Computed values

Crystal	System	Method	a-axis lattice thermal conductivity of a single 100 nm grain [W/(m K)]	κL along b in a single 100 nm grain [W/(m K)]	Intragranular κ_lat along the c axis (grain size 100 nm) [W/(m K)]
podlesnoite (BaCa2(CO3)2F2)	at 300 K	r2SCAN	1.7	1.5	1.9